{"compound": "w-aluminum nitride", "system": "Sb incorporated on the N sublattice (SbN), charge +2, spin 1, about Cs symmetry, nucleus: Sb with 4 Al at 2.44 to 2.56 Å, part of the defect and with the most spin", "method": "hybrid DFT (HSE06)", "remark": "the isotropic part lacks core polarization", "smallest-magnitude principal value of the ¹²¹Sb hyperfine tensor [MHz]": 287, "¹²¹Sb HFC tensor principal value (intermediate in magnitude) [MHz]": 304, "largest-magnitude principal component of A(¹²¹Sb) [MHz]": -403}